- rhombohedral PtO2N2 [R-3m], fluorine on the oxygen site, chemical potentials set by the host's decomposition products: r²SCAN+rVV10 with HSE06 band edges formation energy (EF = Eg/2) 1.08 eV
- orthorhombic In2Se3 [Imm2], selenium self-interstitial, growth conditions most conducive to defect formation: r²SCAN+rVV10 with HSE06 band edges (remark: further charges may be stable) formation energy (EF = Eg/2) 0.90 eV
- monoclinic Cu2GeSe3 [Cc], germanium self-interstitial, growth conditions most conducive to defect formation: r²SCAN with HSE06 band edges (remark: further charges may be stable) formation energy (EF = Eg/2) 1.99 eV
- monoclinic LuYO4 [Cm], lutetium monovacancy, chemical potentials set by the host's decomposition products: r²SCAN with HSE06 band edges (remark: further charges may be stable) formation energy (EF = Eg/2) 0.23 eV
- chalcopyrite-type ZnSiP2, zinc monovacancy, growth conditions most conducive to defect formation: r²SCAN with HSE06 band edges formation energy (EF = Eg/2) 1.78 eV
- orthorhombic RhGeTe [Pbca], iodine on the tellurium site, growth conditions most conducive to defect formation: r²SCAN with HSE06 band edges (remark: further charges may be stable) formation energy (EF = Eg/2) 1.17 eV
- rhombohedral BaAl2O7B2 [R32], boron on the aluminum site, growth conditions most conducive to defect formation: r²SCAN with HSE06 band edges (remark: further charges may be stable) formation energy (EF = Eg/2) 1.09 eV
- zircon-type VLuO4 [I41/amd], nitrogen on the oxygen site, growth conditions most conducive to defect formation: r²SCAN with HSE06 band edges formation energy (EF = Eg/2) 3.02 eV
- monoclinic CuLiCO3 [P21/c], lithium self-interstitial, growth conditions most conducive to defect formation: r²SCAN with HSE06 band edges (remark: further charges may be stable) formation energy (EF = Eg/2) 2.50 eV
- monoclinic ReNa3Rb2O6 [C2/m], nitrogen on the oxygen site, 8j position, fractional coordinates 0.22, 0.37, 0.7, at the defect's most favourable allowed chemical potentials: r²SCAN with HSE06 band edges formation energy (EF = Eg/2) 2.19 eV
- Ca2Ge7O16 [P-4b2], La on Ca's site, in the growth that favours it most: r²SCAN with HSE06 band edges (remark: further charges may be stable) formation energy (EF = Eg/2) -0.59 eV
- c-Hf3N4, hafnium monovacancy, chemical potentials set by the host's decomposition products: r²SCAN with HSE06 band edges formation energy (EF = Eg/2) 2.55 eV
- SrS2 [I4/mcm], S vacancy, in the growth that favours it most: r²SCAN with HSE06 band edges formation energy (EF = Eg/2) 1.26 eV
- tetragonal Cu4SiP8 [I41/a], copper monovacancy, growth conditions most conducive to defect formation: r²SCAN with HSE06 band edges (remark: further charges may be stable) formation energy (EF = Eg/2) 0.54 eV
- monoclinic Y2Ba2O5 [C2/m], zirconium on the yttrium site, growth conditions most conducive to defect formation: r²SCAN with HSE06 band edges formation energy (EF = Eg/2) -0.47 eV
- monoclinic Zn3CaO4 [Cm], calcium monovacancy, growth conditions most conducive to defect formation: r²SCAN with HSE06 band edges (remark: further charges may be stable) formation energy (EF = Eg/2) 3.00 eV